Computed values

Q: What does vdW-DF give for Pt2TlZn (P4/mmm) (remark: doubtful: it includes the strain energy of another functional's geometry)?
A: The formation energy from the elements is 0.0 eV/atom.

Task: estimate the PBE result for Ag₂CdSn (P3m1) (+3% (10-10) biaxial strain, out-of-plane dimension fixed) (remark: doubtful).
Answer: E(ε) − E(0) 11.25 meV per atom

Q: What does PBE+D3 give for LiAgIn2Se4 (I-4)?
A: The C13 is 37.80 GPa, the C33 is 54.63 GPa and the C44 is 19.61 GPa.

Q: What does LDA give for ScInN₂ (C2/m) (under biaxial strain of +0.75% in the (001) plane)?
A: The longest N–neighbour distance in the first coordination sphere is 2.324 Å and the ε⊥ (normal to the (001) plane) is -0.476 %.

Task: estimate the PBEsol result for RhPtO₄ (Cmmm) (uniaxial strain ε = -0.75% along [010]).
Answer: volume 10 A^3/atom

Q: What does PBEsol give for NaPd₃ (I4/mmm) (under biaxial strain of +2% in the (001) plane)?
A: The ε⊥ (normal to the (001) plane) is -2.756 %.

Task: estimate the PET-OMAD-S (machine-learned potential) result for Sn₃GeSi₃ (Cm) (remark: without LO-TO splitting).
Answer: top zone-centre optical mode 453 cm^-1

Q: What does HSE06@PBE give for Ge₄SOSeTe (Pm)?
A: The theoretical smallest direct gap is 1.009 eV.